First-principles data

| compound | symmetry | system | method | remark | result |
|---|---|---|---|---|---|
| 4H-silicon carbide | P6_3mc, #186 | defect pair of nitrogen at the carbon position and magnesium at the silicon position, 4H polytype, charge -1, on the Si site with 4 C at 1.88 to 1.89 Å and the C site with 4 Si at 1.88 to 1.90 Å, atom: N with 3 Si at 1.82 Å and 1 Mg at 2.09 Å, part of the defect | PBEsol ΔSCF on r2SCAN geometries | such values missed their lab check | core-level N 1s binding-energy shift (relative to N on C's site at charge +1) -1.60 eV |
| N2O adsorbed on aminated monoclinic HfO2 (001) with surface densities of 3.8 bridging NH2 and 3.8 bridging OH per nm² | - | molecular adsorption, coverage 0.95 nm⁻² | HSE06-D3//r2SCAN+rVV10 | not checked against measurements; the surface is metastable, as it has a lower form | adsorption energy (negative if bound) -0.34 eV |
| orthorhombic Hf0.5Zr0.5O2 between TiN(111) electrodes with 5.6 more O per nm² | - | Ti atom (bonded to 3 N at 2.03 to 2.08 Å, 1 O at 2.37 Å and 1 Si at 2.54 Å; bonded to the added Si; in the electrode's outer plane that the polarization points towards) at Si on Hf's site (2.0 Å into the orthorhombic Hf0.5Zr0.5O2 from the electrode's outer plane that the polarization points towards) in a stack | LAK ΔSCF on r2SCAN geometries | atoms' shifts narrowly missed their lab check; one small model of the interface; the oxide has a head-to-head domain wall; includes a wider rearrangement of the stack; atoms move off their sites | core-level Ti 2p3/2 binding energy (from the Fermi level, calibrated to one measured line) 454.25 eV; core-level Ti 2p binding-energy shift (relative to the mean line inside the electrode without the defect) -0.78 eV |
| bare (111)-oriented Ir | - | band of the rock of CH2 bonded to two C (the lower in wavenumber of 2 such; 2 modes per cell) at the reacting site after the step Ru(EtCp)2 → C14H17Ru* + H* (Ru(EtCp)2 dissociates at a C-H bond of an ethyl's CH3), simulation cell of 1.0 nm² | rev-vdW-DF2 | not checked against measurements; the product may have lower forms | infrared intensity (per cell, field normal to the surface) 3.0 km/mol |
| adsorbate-free Al (111) facet | - | Cl atom (in Cl4W; bonded to W, and to Al of the surface; one of 2 alike) of the adsorbed product of the step WCl5 → WCl4* + Cl*, adsorbate coverage of 0.91 per nm² | r2SCAN on r2SCAN+rVV10 geometries | the product may have lower forms | Bader charge of Cl (ground state) -0.73 e; Bader charge of Cl (with the core hole, counting its charge) -0.10 e; adsorbate's gain of Bader electrons with the core hole (which overstates the charge transfer) 0.59 |
| the reaction Co(iPr-amd)2(g) + 2 BH3(g) → Co(s) + 2 BH2N(C(CH3)(NCH(CH3)2))(CH(CH3)2)(g) + H2(g) | - | iPr-amd: N,N'-diisopropylacetamidinate | RPBE//rev-vdW-DF2 | this method missed its lab check, putting depositions too far uphill | electronic reaction energy -4.44 eV; reaction free energy with each gas at 1 bar (200 °C) -4.40 eV; reaction free energy with each gas at 1 bar (300 °C) -4.40 eV; reaction free energy with each gas at 1 bar (400 °C) -4.40 eV |
| MoSi2 | I4/mmm | cleavage through a sheet of interstitial B in the (001) plane, C11b structure, 2.44 B per nm² or 1 per 4 primitive cells of the plane, neutral cell, cut between atomic planes 1.33 Å apart, with Si outermost on both sides | RPBE on rescaled r2SCAN geometries | not checked against measurements | change in the rigid work of separation per B atom (from the pure crystal's) -1.68 eV; peak traction (in rigid separation, estimated at r2SCAN's peak opening) 29.3 GPa; relative change in the peak traction (from the pure crystal's, estimated at r2SCAN's peak opening) -8.9 % |
| gaseous Ir(acac)2 | - | name: bis(acetylacetonato)iridium | binary-encounter-Bethe (BEB) theory on G0W0 levels//ωB97X-D3(BJ) | not checked against measurements | total electron-impact ionization cross section at 50 eV 38.3 Å²; total electron-impact ionization cross section at 70 eV 40.7 Å²; total electron-impact ionization cross section at 100 eV 39.9 Å²; total electron-impact ionization cross section at 200 eV 32.2 Å²; total electron-impact ionization cross section at 500 eV 19.2 Å²; total electron-impact ionization cross section at 1000 eV 11.7 Å² |
| clean InAs(110) | - | band of the umbrella of CH3 bonded to Si (3 modes per cell) at the reacting site after the step SiMe3(NMe2) → SiMe3* + NMe2*, simulation cell of 1.6 nm² | r2SCAN+rVV10 | the product may have lower forms | harmonic wavenumber of the band's lowest mode 1238 cm-1; harmonic wavenumber of the band's highest mode 1260 cm-1; harmonic wavenumber (as seen by a field normal to the surface) 1250 cm-1; harmonic wavenumber (as seen by a field parallel to the surface) 1242 cm-1 |
| Ge-Si bond breaking by HF(aq) plus H3O⁺(aq) in SiGe modeled as a GeH(OH)2-SiH3 cluster | - | with 3 extra waters treated explicitly, 1 mol L⁻¹ preassembled etchant, via an associative path other than the lowest path identified | LC-ωPBE-D3(BJ)/SMD//B3LYP-D4 | this method missed its lab check; ωB97M-V's barriers for Ge and SiGe are far above those from measured etch rates | Gibbs energy barrier at 25 °C (largest rise from the reactants or any minimum reached first) 186.7 kJ/mol |
| slab model of the antipolar orthorhombic Pbca ZrO2 (100) surface (free-standing, 6 cation layers) | - | indexed using lattice parameters 10.1, 5.3 and 5.1 Å, applied biaxial strain of -3%, nothing adsorbed | one-shot HSE06 on r2SCAN+rVV10 orbitals and geometries | this method missed its lab check; it may have no barrier to the lower form; only metastable; the k-mesh can miss a band edge | ionisation energy (from the bulk band edge, face with the higher vacuum level) 8.82 eV; ionisation energy (from the bulk band edge, face with the lower vacuum level) 8.79 eV |
| Ru2Al3 | I4/mmm | Fe migration by the vacancy mechanism, on Al's site, paired with a vacancy of Al | DFT-r2SCAN | not checked against measurements; an upper bound; activation energies built on it missed their lab check | migration barrier (within the (001) plane) 0.90 eV; upper bound on the migration barrier (in all three dimensions) 3.44 eV; top of the highest hop in which the guest moves (above the lowest guest-vacancy pair) 0.64 eV |
| fragmentation of adsorbed SiH2I2 into adsorbed SiH2I and one iodine adatom on the Si-terminated (112) face of tetragonal WSi2 with silicon predeposited at an areal density of 14.5 atoms/nm² | - | A = 1.24 nm² | rev-vdW-DF2 | this method missed its lab check on clean surfaces' barriers; an adsorbed state may be short-lived; the barrier may be far too high, as the path may not begin at the reactant's lowest pose; the search may have missed a lower arrangement of the layer | reverse activation barrier from the separately adsorbed products 1.63 eV |
| tantalum | Im-3m, #229 | randomly distributed substitutional Sn on Ta sites, defect-to-lattice-site ratio 6.0:100, frozen ions, orientationally averaged | PBEsol + Kubo-Greenwood | - | residual resistivity 40.6 μΩ cm; residual resistivity per defect concentration 6.8 μΩ cm per % of sites |
| ordered Ga0.25Al0.75P | P-43m, #215 | iodine at the phosphorus position, atomically ordered alloy, each species in equilibrium with its pure elemental phase | DFT-HSE06 | not checked against measurements | formation energy with Fermi level in mid gap 1.98 eV; most stable charge with Fermi level in mid gap 2 e; formation energy with Fermi level at valence band top (charge +2) -0.32 eV; formation energy with Fermi level at valence band top (charge 0) 3.32 eV |
| a-InGaZnO4 with 6.9 surface OH sites per nm² | - | band of the bend of OH bonded to Ga and In (mixed with the antisymmetric W-F stretch of F bonded to W; the 4th highest in wavenumber of 4 such; one mode per cell) at the reacting site before the step O-H* + O-WF5* → (O)2WF4* + HF (earlier: WF6 binds at O-H and loses F as HF), simulation cell of 1.2 nm² | rev-vdW-DF2 | such values missed their lab check in r2SCAN+rVV10; one small patch, and a learned potential made the glass | harmonic wavenumber 458 cm-1 |
| elementary step CHNH* + * → HCN* + H* on Pt(111) | - | - | rev-vdW-DF2 | - | N-H distance in the transition state (breaking bond) 1.45 Å; magnitude of the transition state's imaginary frequency (rigid slab) 1174 cm-1; net Bader charge on the adsorbate in the transition state -0.14 e; zero-point correction to the forward barrier -0.23 eV |
| amorphous ternary oxide containing indium and gallium in a mole ratio of 2 to 1 | - | O atom (bonded to 3 In and 1 Ga at 1.90 to 2.47 Å), no defects, quench #4 | DFT-r2SCAN | such values missed their lab check; a learned potential made the glass | quadrupole coupling C_Q of ¹⁷O 2.60 MHz; field-gradient asymmetry η 0.16 |
| clean anatase TiO2(101) | - | O atom (bonded to Mo) of intact adsorbed MoOCl4, adsorbate coverage of 0.86 per nm² | HSE06 ΔSCF on r2SCAN+rVV10 geometries | its lab check passed, but had no case like this; partly dissociated, with a bond stretched by over 18%; at best metastable, as a reacted form is lower | core-level O 1s binding energy (from the vacuum level of the adsorbate-free surface, calibrated to one measured line) 537.40 eV; core-level O 1s binding-energy shift (relative to the substrate's own line) 1.75 eV |
| β-Si3N4 | P63/m | Al on Si's site next to Mg on Si's site, charge 0, spin 1/2, about C1 symmetry, nucleus: Al with 4 N at 1.79 to 1.96 Å, part of the defect, 4.65 Å from the atom with the most spin | PBEsol on HSE06 geometries | - | quadrupole coupling eQVzz/h of ²⁷Al 9.80 MHz; net spin on the atom (in its Voronoi cell) 0.000 electrons |
| polar orthorhombic Hf0.5Zr0.5O2(001) thin film (space group Pca2_1) with rhodium (001) top and bottom electrodes shorted together | - | 8 cation layers, ordered cation arrangement, fcc rhodium pseudomorphic to the film, single ferroelectric domain, abrupt junctions, P relative to centrosymmetric cubic fluorite | r2SCAN+rVV10 | the same calculation in HSE06 missed its lab check; the electrode is strained by up to 6.2%; an electrode reconstructed | electron barrier (interface that the polarization points away from) 2.15 eV; electron barrier (interface that the polarization points toward) 2.82 eV; hole barrier (interface that the polarization points away from) 2.46 eV; hole barrier (interface that the polarization points toward) 1.78 eV |
| chlorine-on-oxygen substitutional defect in amorphous indium-gallium-zinc oxide (In:Ga:Zn molar ratio of 3:2:1) | - | O site, d(Ga–O) = 1.86, 1.95 Å and d(In–O) = 2.15 Å in the defect-free cell | DFT-HSE06 | a learned potential made the glass; not checked against measurements; one site in one model; includes a lasting rearrangement of the glass | Fermi level, counted upwards from the conduction band minimum, at which the ion takes two electrons and parts into a neutral O vacancy and a distant ion (charge +1) 1.06 eV |
| amorphous indium gallium zinc oxide with an atomic ratio of In:Ga:Zn = 1:2:1 | - | O atom (neighbours Ga at 1.94 Å (which has 5 O), Ga at 1.98 Å (5 O), Zn at 1.99 Å (4 O), Zn at 2.48 Å (4 O); 2.53 Å from the defect) at an O vacancy (charge 0; the missing O was bonded to 1 In and 2 Zn; nearest metals Zn at 1.6 Å, In at 1.6 Å, Zn at 1.9 Å, Ga at 3.4 Å and Ga at 3.6 Å), spectral broadening 1 eV, measured ZnO peak used as the energy calibration standard | r2SCAN with half a core hole | such values missed their lab check; a learned potential made the glass | onset of the O K-edge absorption (where the cross-section reaches 0.25 Mb) 531.73 eV; centroid of the O K-edge absorption (over 528 to 548 eV) 538.53 eV; peak energy of the O K-edge absorption (1st of 3 peaks) 535.5 eV; peak energy of the O K-edge absorption (2nd of 3 peaks) 540.1 eV; peak energy of the O K-edge absorption (3rd of 3 peaks) 542.6 eV |
| Pca2₁ ZrO2 with Ca on 6.25% and Ta on 12.5% of the cation sites | - | 0 GPa, Zr26Ta4Ca2O64 quasirandom supercell, single configuration | r2SCAN+rVV10 | - | volume per cation site 33.87 Å³; mean polar displacement of the anions from their fluorite sites 0.268 Å |
| ordered Hf0.5Zr0.5O2 | P2_1, #4 | rhenium at the hafnium position, atomically ordered alloy, each species in equilibrium with its pure elemental phase | DFT-HSE06 | an unsure finite-size correction; a hybrid suits this metal reservoir poorly; not checked against measurements | formation energy with Fermi level at valence band top (charge -5) 31.79 eV |
| interstitial sodium near the interface of SiO2 on Si3N4 | - | 1.6 Å into the amorphous SiO2 from interface 2, bonded to 3 O at charge +1, Fermi level at the VBM of amorphous Si3N4, against bcc Na | HISS | one site in one model; a hybrid's energy for a metal is a doubtful reference; not checked against measurements | formation energy (charge +1) -3.86 eV |
| amorphous ternary oxide containing indium and gallium in a mole ratio of 1 to 5 | - | O atom (bonded to 1 In and 2 Ga; 3.30 Å from the defect) at an O vacancy with two H 3.9 and 4.1 Å away (charge 0; as two H on metals; the missing O was bonded to 3 Ga; the metals nearest to the vacant site are Ga at 2.1 Å, Ga at 2.1 Å, Ga at 2.8 Å, Ga at 2.9 Å and Ga at 2.9 Å) | LAK on r2SCAN geometries | such values missed their lab check; a learned potential made the glass; includes a lasting rearrangement of the glass | quadrupole coupling C_Q of ¹⁷O 4.56 MHz |
| alpha-aluminum oxide | - | rhodium at the aluminum position, charge -2, spin 1, about C3 symmetry, nucleus: O with 3 Al at 1.78 to 1.91 Å and 1 Rh at 2.27 Å, 2.27 Å from the atom with the most spin, mean of 3 alike | DFT-HSE06 | - | principal ¹⁷O hyperfine value (smallest in size) -26.1 MHz; principal ¹⁷O hyperfine value (middle in size) -26.2 MHz; principal ¹⁷O hyperfine value (largest in size) -42.8 MHz; core-polarization part of the isotropic ¹⁷O hyperfine coupling 3.65 MHz |
| tetragonal (P42/nmc) Hf0.5Zr0.5O2 with Y on 12.5% of the cation sites and Mo on 6.25% of the cation sites | - | stress-free, one quasi-random Hf13Zr13Y4Mo2O64 cell | DFT-PBEsol | not checked against measurements; the tetragonal cell is distorted, and is tetragonal only on average | mean optical permittivity 5.41 |
| reaction 2 Ni(iPr-dad)2(g) + 3/2 [Al(N(CH3)2)3]2(g) → Ni2Al3(s) + 9 CH3NCH2(g) + 8 CH3CCH(g) + 8 HCN(g) + 33/2 H2(g) | - | iPr-dad: 1,4-diisopropyl-1,4-diazabutadiene | ωB97M-V with measured sublimation enthalpies and rev-vdW-DF2's formation energy of the solid | this method missed its lab check | reaction enthalpy at 298 K 39.78 eV |
| α-cristobalite SiO2(101) with 4.9 single silanols per nm² | - | band of the Si-O stretch of OH bonded to Hf and Si (one mode per cell) at the reacting site after the step O-HfI3* + H2O → O-HfI2(OH)* + HI (earlier: HfI4 binds at O-H and loses I as HI), 1.6 nm² cell | DFT-PBEsol | not checked against measurements; the product may have lower forms; less sure, as it couples to atoms that were held | infrared intensity (per cell, field normal to the surface) 40 km/mol |
| a shorted capacitor of polar (Pca21) ZrO2 (001) between W(110) electrodes | - | 8 cation planes thick, bcc W strained to fit the film, abrupt single-domain model, polarization counted from cubic fluorite, with 1 O removed for each outermost cation at its top interface, polarized toward the top interface | RPBE on r2SCAN+rVV10 geometries | not checked against measurements | shift of the top interface's electron barrier from the stoichiometric interface's -1.30 eV |